First-principles data

At the PBE level, a (1 0 0) slab of NiCoSi₄ (space group C2/m) (t_film = 12.3 Å) shows a workfunction of 4.88 eV.